Computed values

transition-state theory on r²SCAN+rVV10 (no better than guessing on published processes) run on bare W(110) surface versus an amorphous Si3N4 surface with 4.3 NH2 per nm² and 4.3 NH per nm², initial uptake of bis(tert-butylimido)bis(dimethylamido)molybdenum after the inhibitor trimethoxy(propyl)silane (100 Pa; a layer with a one-molecule gap in each cell wherever it stays), gas-phase precursor at a pressure of 10 Pa (remark: this method missed its lab check on sticking probabilities; first steps on ideal surfaces, not a film's selectivity; one patch of a glass that a learned potential made; the slab has a lower form; this approach missed its lab check on selectivity) finished: log10 uptake rate on W(110) minus log10 uptake rate on Si3N4 at 150 °C = 4.6